crystal & symmetry & system & method & result \\
\hline
VAuGa & P$\bar{6}$2m & cell parameters taken from VIrGa & LDA & density of states within about 0.2 eV of the Fermi level 1.281 states/eV per atom; largest spin moment on one atom 0.001 μB; spin polarisation near the Fermi level 21.94 % \\
NbMoGe$_{4}$ & C2/m & - & r²SCAN & density of states within about 0.2 eV of the Fermi level 0.295 states/eV per atom \\
BaCrNiAs2 & I-4m2 & - & PBEsol+SOC & density of states within about 0.2 eV of the Fermi level 0.520 states/eV per atom; largest spin moment on one atom 2.340 μB; largest orbital moment on one atom, in size 0.038 μB \\
BaZrTe$_{3}$ & Cmmm & - & r²SCAN+D3(BJ) & density of states within about 0.2 eV of the Fermi level 0.078 states/eV per atom \\
FeN$_{2}$ & Pnnm & - & HSE & density of states within about 0.2 eV of the Fermi level 0.154 states/eV per atom; largest spin moment on one atom 0.004 μB \\
V2Nb2CN3 & P4mm & - & r²SCAN & density of states within about 0.2 eV of the Fermi level 0.708 states/eV per atom \\
Ba$_{2}$AgAu$_{4}$Bi$_{3}$ & P$\bar{4}$m2 & - & LDA & density of states within about 0.2 eV of the Fermi level 0.321 states/eV per atom \\
RuPtO$_{4}$ & Cmmm & - & GGA-PBEsol & density of states within about 0.2 eV of the Fermi level 0.631 states/eV per atom; shear modulus (Hill average) 86.32 GPa; Young's modulus (Hill average) 233.8 GPa; Poisson's ratio (Hill average) 0.354; longitudinal speed of sound in a polycrystal 6.362 km/s; transverse speed of sound in a polycrystal 3.024 km/s \\
MgYAl & P6$_{3}$/mmc & - & GGA-PBEsol & density of states within about 0.2 eV of the Fermi level 0.781 states/eV per atom \\
ScIr$_{2}$Ga & Fm$\bar{3}$m & biaxially strained by +2% in the (110) plane, cell otherwise fixed & SCAN+rVV10 & density of states within about 0.2 eV of the Fermi level 0.100 states/eV per atom; energy relative to the unstrained cell 18.40 meV/atom; mean in-plane stress, positive in tension 9.803 GPa \\
NiCuSn & I4/mmm & - & r²SCAN & density of states within about 0.2 eV of the Fermi level 0.396 states/eV per atom \\
ZrHf$_{2}$Ru$_{3}$ & P4/mmm & cell parameters taken from ZrTi$_{2}$Ru$_{3}$ & GGA-PBEsol & density of states within about 0.2 eV of the Fermi level 0.255 states/eV per atom; Drude plasma energy (mean over directions) 5.372 eV; Drude plasma energy (in the basal plane) 5.518 eV; Drude plasma energy (along c) 5.067 eV; resistivity times mean free path, ρλ (mean over directions) 14.65 10⁻¹⁶ Ω m²; resistivity times mean free path, ρλ (in the basal plane) 13.99 10⁻¹⁶ Ω m² \\
TaPd$_{3}$ & P6$_{3}$/mmc & - & r²SCAN & density of states within about 0.2 eV of the Fermi level 0.465 states/eV per atom \\
CaSi$_{3}$Ge & Fmm2 & - & HSE & density of states within about 0.2 eV of the Fermi level 0.238 states/eV per atom \\
BaTl$_{2}$As$_{2}$ & R$\bar{3}$m & - & r²SCAN & density of states within about 0.2 eV of the Fermi level 0.032 states/eV per atom \\
rutile-type IrO$_{2}$ & - & ε_[110] = -2%, uniaxial & HSE & density of states within about 0.2 eV of the Fermi level 0.375 states/eV per atom \\
Ag$_{3}$BiTe$_{4}$ & I4/mmm & - & r²SCAN+SOC & density of states within about 0.2 eV of the Fermi level 0.556 states/eV per atom \\
Ir4PdPt3 & I4/mmm & - & r²SCAN & density of states within about 0.2 eV of the Fermi level 1.286 states/eV per atom \\
LaGaSi$_{2}$ & P$\bar{3}$m1 & cell parameters taken from LaAlSi$_{2}$ & HSE & density of states within about 0.2 eV of the Fermi level 0.340 states/eV per atom \\
Pb$_{3}$Ge$_{5}$ & Amm2 & (010)-plane biaxial strain: +2.25% & LDA & density of states within about 0.2 eV of the Fermi level 0.162 states/eV per atom; energy relative to the unstrained cell 8.426 meV/atom; mean in-plane stress, positive in tension 2.025 GPa \\
MoPt & Pmma & [010], [001] shear strain component = +3.6% & LDA & density of states within about 0.2 eV of the Fermi level 0.725 states/eV per atom; mean Fermi velocity 3.819 10⁵ m/s; energy relative to the unstrained cell 8.597 meV/atom; shear stress 5.189 GPa \\
ZrCo$_{2}$Si$_{2}$ & I4/mmm & - & LAK & density of states within about 0.2 eV of the Fermi level 0.394 states/eV per atom \\
ZrCu2Ni2Ga & Imm2 & +1% biaxial strain in the (001) plane, other dimensions held & GGA-PBEsol & density of states within about 0.2 eV of the Fermi level 0.714 states/eV per atom; energy relative to the unstrained cell 2.938 meV/atom; mean in-plane stress, positive in tension 3.494 GPa \\
BaTiMnP$_{2}$O & Pmmm & - & HSE & density of states within about 0.2 eV of the Fermi level 0.167 states/eV per atom; spin polarisation near the Fermi level 19.73 %; largest spin moment on one atom 4.002 μB \\
Ti$_{2}$PdAg & Fm$\bar{3}$m & cell parameters taken from Sc$_{2}$PdAg & HSEsol & density of states within about 0.2 eV of the Fermi level 0.471 states/eV per atom; spin polarisation near the Fermi level -18.54 %; largest spin moment on one atom 1.211 μB \\
RuO2 & P42/mnm & - & r²SCAN+SOC & density of states within about 0.2 eV of the Fermi level 0.499 states/eV per atom \\
AgSc4Zr & P4/mmm & - & r²SCAN & density of states within about 0.2 eV of the Fermi level 1.391 states/eV per atom; Drude plasma energy (mean over directions) 2.907 eV; Drude plasma energy (in the basal plane) 3.272 eV; Drude plasma energy (along c) 1.986 eV; resistivity times mean free path, ρλ (mean over directions) 15.83 10⁻¹⁶ Ω m²; resistivity times mean free path, ρλ (in the basal plane) 13.17 10⁻¹⁶ Ω m² \\
Hf3ZrSn2 & P-4m2 & -1.5% biaxial strain in the (001) plane & r²SCAN & density of states within about 0.2 eV of the Fermi level 0.634 states/eV per atom; energy relative to the unstrained cell 4.981 meV/atom; mean in-plane stress, positive in tension -2.392 GPa \\
CaCdGe & P4/nmm & - & HSE & density of states within about 0.2 eV of the Fermi level 0.134 states/eV per atom; shear modulus (Hill average) 32.10 GPa; Young's modulus (Hill average) 79.69 GPa; elastic constant C11 101.8 GPa; elastic constant C12 20.33 GPa; elastic constant C13 30.27 GPa \\
HfZr$_{2}$NbN$_{4}$ & Pmm2 & - & HSE & density of states within about 0.2 eV of the Fermi level 0.337 states/eV per atom \\
NbFePt$_{2}$ & P4/mmm & cell parameters taken from NbZnPt$_{2}$ & r²SCAN+rVV10 & density of states within about 0.2 eV of the Fermi level 0.868 states/eV per atom; mean Fermi velocity 2.931 10⁵ m/s; spin polarisation near the Fermi level 3.23 %; largest spin moment on one atom 2.926 μB \\
FePd$_{7}$ & Fm$\bar{3}$m & - & BEEF-vdW & density of states within about 0.2 eV of the Fermi level 1.334 states/eV per atom; spin polarisation near the Fermi level -47.64 %; largest spin moment on one atom 3.353 μB \\